1. perovskite cell of 8 SrHfO3 units with 1 of its hafnium atoms replaced by silicon, fully relaxed, space group R-3: HSE06 on r2SCAN+rVV10 geometries (remark: not checked against measurements) computed band gap 5.66 eV
2. antipolar orthorhombic Pbca HfO2 with a scandium cation fraction of 12.5% and a compensating oxygen-vacancy concentration of 3.12% of O sites, zero external stress, random alloy modelled by one Hf28Sc4O62 SQS: LDA (remark: not checked against measurements) computed band gap (counting any defect levels) 3.71 eV